phosphorus interstitial in the subsurface region of W(100), most stable subsurface site at depths of 2.15 to 4.3 Å, 1.2 P per nm²
functional: rev-vdW-DF2
remark: metastable, as a structure with a displaced host atom lies over 1 eV lower
height of P above the clean surface's top atoms: -4.35 Å
distance from P to the nearest W: 2.18 Å
Bader charge of P: -1.02 e

interstitial P atom beneath the NbSi2(10-12) surface with Si termination, P coverage of 1.0 atoms/nm², most favorable site at most 2.15 Å beneath the surface
functional: rev-vdW-DF2
remark: a host atom moved far off its site; metastable, as a structure with a displaced host atom lies over 1 eV lower
height of P above the clean surface's top atoms: -1.63 Å
distance from P to the nearest Si: 2.31 Å
distance from P to the nearest Nb: 2.37 Å
Bader charge of P: -1.18 e

P(ads) on the Pt (111) facet, 2.1 P atoms per nm², energetically preferred site
functional: rev-vdW-DF2
height of P above the clean surface's top atoms: 1.63 Å
distance from P to the nearest Pt: 2.27 Å
Bader charge of P: 0.49 e